DFT results

According to PBEsol+D3, ordered Mg0.5Hg0.5SnP2 [I-4, no. 82] has a volume of 24.5 Å³ per atom. At the AM05 level, GdPd3B [Pm-3m] shows a density of states within about 0.2 eV of the Fermi level of 0.753 states/eV per atom and a spin polarisation near the Fermi level of -11.31 %. At the r2SCAN meta-GGA level, MgCdZn4Te6 [P3m1, no. 156] shows an energy of formation of -0.62 eV per atom. At the DFT (PBEsol) level, BeSn2ZnTe4 [C2/m, no. 12] (-2% (001) biaxial strain) shows a lattice constant a of 14.28 Å, a lattice constant b of 4.018 Å, a lattice constant c of 7.041 Å, a density of 6.861 g/cm³, a mean distance to the nearest neighbour of 2.805 Å and a shortest distance from Be to its first shell of neighbours of 2.697 Å. According to DFT (PBEsol), VCrPt6 [P4/mmm] (-0.75% biaxial strain in the (001) plane) has a density of states within about 0.2 eV of the Fermi level of 0.938 states/eV per atom, a spin polarisation near the Fermi level of 55.08 %, a largest spin moment on one atom of 2.970 μB, an energy relative to the unstrained cell of 1.996 meV/atom and a mean in-plane stress, positive in tension of -3.051 GPa. At the PBEsol+SOC level, Fe3N2 [I4/mmm, no. 139] (AFM stacking of FM (110) layers) shows a net moment of 0.00 μB per atom. At the HSE06 hybrid DFT level, IrAsTe [Pca21, no. 29] (-2.25% strain along [010], no Poisson relaxation) shows a mean distance to the nearest neighbour of 2.501 Å, a shortest distance from Te to its first shell of neighbours of 2.580 Å and a longest distance from Te to its first shell of neighbours of 2.625 Å. According to PET-OMat-S+D3(BJ) (machine-learned potential), ordered Cs0.5K0.5SnAs [P3m1, no. 156] has an elastic constant C44 of 17.65 GPa, a Poisson's ratio (Hill average) of 0.262, a longitudinal speed of sound in a polycrystal of 3.192 km/s, a transverse speed of sound in a polycrystal of 1.814 km/s and an elastic Debye temperature of 186.8 K. According to HSE12s, Mn2RuC6P6 [P-31m, no. 162] has a net moment of 0.00 μB per atom. At the r2SCAN meta-GGA level, CuAuSn [I4/mmm] (+2% biaxial strain in the (001) plane) shows a strain normal to the (001) plane of -2.092 %. At the PBEsol+DMFT level, Ni3S4 [R-3m] shows a calculated band gap of 0.00 eV. At the SevenNet-0 (machine-learned potential) level, FeCo2Si [P4/mmm] (remark: doubtful: it relaxed to a cell whose proportions differ from the given one's by over 8%) shows an elastic constant C44 of 135.8 GPa, a Poisson's ratio (Hill average) of 0.329, a longitudinal speed of sound in a polycrystal of 6.251 km/s, a transverse speed of sound in a polycrystal of 3.159 km/s and an elastic Debye temperature of 476.5 K. According to SevenNet-l3i5 (machine-learned potential), Ba2CoNi3P8 [P-4m2, no. 115] has a shear modulus (Hill average) of 33.27 GPa, a Young's modulus (Hill average) of 89.17 GPa, an elastic constant C11 of 145.0 GPa, an elastic constant C12 of 74.36 GPa, an elastic constant C13 of 67.04 GPa and an elastic constant C33 of 131.5 GPa. At the r2SCAN+D3(BJ) level, alpha-UH2O4 shows a hole mass (harmonic mean over directions) of 1.756 m_e. According to PBEsol+DMFT, NaLaNiCuAs2 [P-6m2, no. 187] (-1.6% (0001) biaxial strain) has a calculated band gap of 0.00 eV. At the PBEsol+DMFT level, Hf2VSe4Te2 [P3m1, no. 156] (lattice fixed to that of Mo2VSe4Te2) shows a largest lasting moment of a d shell in the paramagnet of 0.853 μB, a largest instantaneous moment of a d shell of 2.053 μB and a mass enhancement of the quasiparticles of 1.511.